W3NP in I4/mcm by r2SCAN -> average volume per atom 13.2 A^3/atom
TiHf2TaSi4 in Pmmm, +0.75% uniaxial strain along [100] by PBEsol -> average volume per atom 15.9 A^3/atom
HfWN in P4/nmm by PBEsol -> average volume per atom 13.0 A^3/atom
CoMnTi6 in Fmmm, orthorhombic by PET-MAD-S 1.6 (machine-learned potential) -> average volume per atom 15.1 A^3/atom